Simulation summary

[DFT-r2SCAN] tetragonal Au5Ti3 in P4/mmm, (110)-oriented surface, 7.2 Å film: average nearest-neighbour interatomic distance = 2.735 Å, film thickness measured between the outermost atomic centers = 5.112 Å, shortest interatomic distance = 2.674 Å
[DFT-r2SCAN] Au6In2Sn in C2/m, (010) surface, 8.0 Å film: average nearest-neighbour interatomic distance = 2.812 Å, film thickness measured between the outermost atomic centers = 5.734 Å, shortest interatomic distance = 2.788 Å
[DFT-PBEsol] BaCu2Rh, (11-20)-cut slab, about 8 Å thick (on the ordered crystal's own axes), with Ag for the outermost Cu: average nearest-neighbour interatomic distance = 2.636 Å, geometric thickness (center to center of the outermost atoms) = 6.960 Å, nearest-neighbour distance from a substitution site to the rest of the slab = 2.555 Å
[DFT-r2SCAN] orthorhombic CoGe2Y in Cmcm, (100)-oriented surface, 10.2 Å film: average nearest-neighbour interatomic distance = 2.459 Å, film thickness measured between the outermost atomic centers = 8.681 Å, shortest interatomic distance = 2.237 Å
[DFT-r2SCAN] hexagonal Al3Zn4 in P6_3/m, (0001)-oriented surface, 6.9 Å film: average nearest-neighbour interatomic distance = 2.729 Å, film thickness measured between the outermost atomic centers = 4.659 Å, shortest interatomic distance = 2.727 Å
[DFT-r2SCAN] hexagonal AuInZr in P6_3/mmc, (11-20)-oriented surface, 9.6 Å film: average nearest-neighbour interatomic distance = 2.811 Å, film thickness measured between the outermost atomic centers = 7.896 Å, shortest interatomic distance = 2.721 Å
[DFT-r2SCAN] orthorhombic BaCo2Ga5 in Immm, (010)-oriented surface, 13.7 Å film: average nearest-neighbour interatomic distance = 2.458 Å, film thickness measured between the outermost atomic centers = 12.57 Å, shortest interatomic distance = 2.245 Å
[DFT-r2SCAN] BiSeI in Pnma, (010) surface, 4.2 Å film: average nearest-neighbour interatomic distance = 2.737 Å, film thickness measured between the outermost atomic centers = 2.923 Å, shortest interatomic distance = 2.648 Å
[DFT-r2SCAN] cubic RuTi3 in Fm-3m, (110)-oriented surface, 11.0 Å film: average nearest-neighbour interatomic distance = 2.641 Å, film thickness measured between the outermost atomic centers = 9.380 Å, shortest interatomic distance = 2.520 Å
[DFT-PBEsol] trigonal Al4Fe7Ga in P-3m1, (10-10)-oriented surface, 10.5 Å film: average nearest-neighbour interatomic distance = 2.408 Å, film thickness measured between the outermost atomic centers = 9.225 Å, shortest interatomic distance = 2.339 Å
[DFT-HSE06] monoclinic Ga2SSe2 in Cm, (010)-oriented surface, 5.6 Å film: average nearest-neighbour interatomic distance = 2.269 Å, film thickness measured between the outermost atomic centers = 6.276 Å, shortest interatomic distance = 2.175 Å
[DFT-PBEsol] Co2Ni, (001)-cut slab, about 10 Å thick ({100} on the underlying cubic axes), with Rh for the outermost Co: average nearest-neighbour interatomic distance = 2.432 Å, geometric thickness (center to center of the outermost atoms) = 8.895 Å, nearest-neighbour distance from a substitution site to the rest of the slab = 2.462 Å
[DFT-r2SCAN] TiSiGe in P2/c, (001) surface, 8.4 Å film: average nearest-neighbour interatomic distance = 2.482 Å, film thickness measured between the outermost atomic centers = 7.822 Å, shortest interatomic distance = 2.319 Å
[DFT-HSE06] tetragonal Cs2UO4 (cesium uranate) in I4/mmm, (100)-oriented surface, 4.4 Å film: average nearest-neighbour interatomic distance = 2.288 Å, film thickness measured between the outermost atomic centers = 2.651 Å, shortest interatomic distance = 1.884 Å
[DFT-PBEsol] GeMnY, (001)-cut slab, about 14 Å thick (on the ordered crystal's own axes), with Mg for the outermost Y: average nearest-neighbour interatomic distance = 2.598 Å, geometric thickness (center to center of the outermost atoms) = 11.05 Å, nearest-neighbour distance from a substitution site to the rest of the slab = 2.778 Å
[DFT-r2SCAN] tetragonal AgMnZn in P4/nmm, (110)-oriented surface, 3.9 Å film: average nearest-neighbour interatomic distance = 2.461 Å, film thickness measured between the outermost atomic centers = 2.103 Å, shortest interatomic distance = 2.028 Å